Calculations on bis(ethylbenzene)molybdenum adsorbed on clean (111) surface of platinum (1.07 nm² cell, gas at 10 Pa) with transition-state theory on r2SCAN+rVV10 (remark: a structure isn't fully relaxed; crowded by its periodic images; its electronic state is in doubt; the adsorbed molecule has a nearly broken bond) yield a log10 θ_mol,eq (fractional, non-reactive) at 250 °C of 0.0.

With r2SCAN meta-GGA, we obtain for He trapped at a vacancy in Mo [Im-3m] (He next to 14 Mo) a ħω_min of the three He normal modes (frozen host) of 50 meV, an intermediate ħω of the three localized He modes in a rigid host lattice of 50 meV and a highest vibrational mode energy ħω of He (host atoms fixed) of 50 meV.

With PBEsol on rescaled r2SCAN geometries, we obtain for a suspended (110)-oriented film, 0.99 nm in thickness, of CuAl2 [I4/mcm] (9 atomic layers, both faces Al-terminated and cut 1.35 Å above the next Al layer, with 4.9 H atoms/nm² adsorbed in an ordered layer on the top face, 300 K, current along [1-1-1]) (remark: not checked against measurements) a ballistic Landauer conductance per unit width at μ − EF = -0.2 eV of 9.36 G₀/nm, a ballistic Landauer conductance per unit width at μ − EF = -0.1 eV of 9.32 G₀/nm, a ballistic Landauer conductance per unit width at μ − EF = +0.1 eV of 7.33 G₀/nm and a ballistic Landauer conductance per unit width at μ − EF = +0.2 eV of 6.38 G₀/nm.

Calculations on an O atom (bonded to 3 Ga at 1.85 to 2.00 Å) in amorphous 1:1:2 indium-gallium-zinc oxide (defect-free, quenched sample 3) with HSE06 on r2SCAN geometries (remark: such values missed their lab check; a learned potential made the glass) yield a nuclear quadrupole coupling constant C_Q of ¹⁷O of 5.71 MHz.

Calculations on the reaction CH3C(CH)C(CH2)CH3* + O* → CH3C(CH)C(CH)CH3* + OH* on Ru(10-11) with r2SCAN+rVV10//rev-vdW-DF2 (remark: the same calculation in rev-vdW-DF2 missed its lab check) yield an E_act vs. separately adsorbed reactants of 1.37 eV.

Calculations on the N_P-Vac_P associate in zinc-blende InP [F-43m] (charge +3, Cs symmetry, local vibrational mode: the 3rd highest of 3) with r2SCAN meta-GGA yield a harmonic wavenumber ν̃ of 394 cm-1, a vibrational wavenumber in the harmonic approximation using a cell with 64 sites and a single k point of 391 cm-1 and a ν̃_harm (¹⁴N → ¹⁵N at the defect's N) of 382 cm-1.

With HSE06 on r2SCAN geometries, we obtain for Si [Fd-3m] (in shear on (001) along [100], other stresses relaxed) (remark: the same calculation in r2SCAN missed its lab check; in r2SCAN an instability sets in before the peak) a τ_ideal (est. at r2SCAN γ_peak) of 17.3 GPa.

Calculations on perovskite NaTaO3 ((001) film at -2% biaxial strain, space group Pnma) with r2SCAN+rVV10 (remark: not checked against measurements) yield a mean sodium–ligand distance of 2.455 Å, a shortest nearest-neighbour bond length at Na sites of 2.315 Å, an ECN of Na of 7.2, a largest deviation of Na from its ideal lattice site of 0.16 Å, a mean tantalum–ligand distance of 1.969 Å and a shortest nearest-neighbour bond length at Ta sites of 1.959 Å.

With r2SCAN+rVV10, we obtain for one CO2 molecule in OSG (SiCOH) with one methyl group per three Si atoms (modeled as Si30C10O55H30) (at one cell's lowest site, centred 3.04 Å from the nearest atom of the undisturbed glass, closest contact O to H 2.82 Å) (remark: not checked against measurements; the glass is a bond-switching model) a solution energy E_sol (gas-phase reference, negative = bound) of -0.42 eV and a ΔZPE of dissolution of 0.01 eV.

With HSE06 ΔSCF on r2SCAN+rVV10 geometries, we obtain for an O atom (in C5HF6O2; bonded to C, and to Zn of the surface) of reacted hexafluoroacetylacetone (enol) (split into C5HF6O2 (on In and Zn) and H (on O)) on bare a-InGaZnO4 (coverage 0.86 per nm²) (remark: not checked against measurements; one small patch, and a learned potential made the glass; other products may be lower) a core-level O 1s binding-energy shift (relative to O bonded to C in gaseous Hhfac) of -0.56 eV.

With TASK on r2SCAN geometries, we obtain for SiGe (F-43m) with a substitutional thallium concentration of 1.5×10²¹ cm⁻³ (6.25% of the germanium sublattice) (non-SOC calculation, ordered alloy host at its undoped r2SCAN lattice constants, periodic neutral impurity array) (remark: not checked against measurements) a depth of the Fermi level below the VBM of 0.444 eV and an εc − εF of 1.325 eV.

With rev-vdW-DF2//r2SCAN+rVV10, we obtain for the reaction O-H* + AlCl3 → O-AlCl2* + HCl (first ligand exchange) on OH-terminated amorphous SiO2 (4.1 OH/nm²) (1.45 nm² cell) (remark: not checked against measurements; one patch of a glass that a learned potential made) an adsorption energy of the reactant before it reacts (negative values mean binding) of -1.69 eV, an E_rxn (separated products vs. separated reactants) of -0.79 eV, an E(separated products, best site found) − E(separated reactants) of -1.22 eV, a reaction energy excluding product desorption (separated reactants to adsorbed products) of -1.06 eV and an E_des (product) of 0.26 eV.